Simulation summary

compound, method, remark, standard deviation across defect sites of the +1/-1 thermodynamic transition level (non-hydride configurations excluded at charge -1) [eV]
"H_i defect in amorphous In-Ga-Mg oxide, cation ratio In:Ga:Mg = 1:1:1", r2SCAN, a learned potential made the glass; not checked against measurements; the RPA puts such levels lower in energy, 0.16